CsHPO3 (P-1) / r²SCAN+rVV10 / calculated electronic band gap: 5.32 eV